{"compound": "grain-boundary O in fcc Cu (Σ9 asymmetric tilt, planes (111)/(-1-15), axis [1-10])", "system": "1.00 nm² per solute atom", "method": "DFT (r2SCAN)", "remark": "only its sign was checked against measurements", "Rice-Wang change in the work of separation per solute atom (negative if embrittling) (solute left where the cleavage finds it) [eV]": -1.23, "change in the work of separation per area (solute left where the cleavage finds it) [J/m²]": -0.20}